Simulation summary

| compound | symmetry | method | average volume per atom [Å^3/atom] |
|---|---|---|---|
| Cu3GaS4 | I-42m | r2SCAN | 18 |